Simulation summary

Interstitial Ge in diamond-cubic Ge in Fd-3m (at the measured lattice, charge +2) was studied in DFT-r2SCAN, where its Q_Ge (Bader, single atom at r = 0.0 Å from the defect centre) equals 0.30 e, its mean QTAIM charge q(Ge) of 4 atoms 2.6 Å from the centre of the defect equals -0.04 e, its mean QTAIM charge q(Ge) of 6 atoms 2.9 Å from the centre of the defect equals -0.03 e and its mean QTAIM charge q(Ge) of 5 atoms 4.7 Å from the centre of the defect equals 0.01 e.